Calculated properties

| formula | symmetry | case | functional | remark | result |
|---|---|---|---|---|---|
| monoclinic hafnium oxide | - | H_i-Nb_Hf complex, net magnetization 0 μB (q = 0), 1 μB (q = -1) | r²SCAN | such values missed their lab check | Franck–Condon relaxation energy in charge state 0 after a vertical transition from charge state -1 0.85 eV; Huang-Rhys parameter for charge state 0, from the relaxed geometry of charge state -1 17; 1D effective phonon energy ħΩ, charge 0, 0/-1 CCD 41 meV; Franck–Condon relaxation energy in charge state -1 after a vertical transition from charge state 0 0.82 eV; Huang-Rhys parameter for charge state -1, from the relaxed geometry of charge state 0 17; 1D effective phonon energy ħΩ, charge -1, 0/-1 CCD 40 meV |
| 2H-MoS2 (P63/mmc) with Re on 2% of the Mo sites (3.7×10²⁰ cm⁻³) | - | bulk layered crystal, periodic array of neutral dopants, at the undoped r2SCAN+rVV10 lattice, no spin-orbit coupling | LAK on r2SCAN+rVV10 geometries | not checked against measurements; its carriers are neither clearly free nor bound; the conduction band edge is ill-defined | dopant-induced energy shift of the lowest level arising from conduction-band-edge splitting in the majority-spin channel -0.085 eV; spectral weight of the lowest majority-spin level of the split conduction band minimum 23 %; shift of the second-lowest majority-spin component of the split CBM relative to the undoped CBM -0.026 eV; spectral weight of level 2 (second-lowest in energy) of the split conduction band edge, majority spin 69 % |
| Ta–O scission by 2 HF(aq) in the TaO(OH)2-OTaO(OH)2 cluster representing Ta2O5 | - | with 3 extra waters treated explicitly, 1 mol L⁻¹ preassembled etchant, metal first coordinates the incoming group | r2SCAN-D4/SMD//B3LYP-D4 | this method missed its lab check; includes the metal's uptake of water; the metal may hold too few waters; forms with a further bridge, which can be much lower, were left out | Gibbs free energy ΔG at 25 °C of the second transition state, in which the Ta–F bond forms and hydrogen is transferred, referenced to infinitely separated reactants -101.7 kJ mol⁻¹; G(INT2) − G(separated reactants) at 25 °C (bond intact, new non-aqua ligand on the metal) -169.0 kJ mol⁻¹ |
| diamond-cubic germanium | Fd-3m | O_i-V_Ge complex, net magnetization 0 μB (q = 0), 1 μB (q = -1) | DD-r2SCAN | such values missed their lab check | photon energy of vertical emission on electron capture at charge 0, if radiative 0.37 eV; E_abs for electron photoemission to the conduction band from q = -1 (vertical) 0.54 eV; vertical emission energy for recombination of a valence band hole with the defect in charge state -1 0.16 eV; vertical optical ionization energy, hole to the valence band, initial charge state 0 0.34 eV |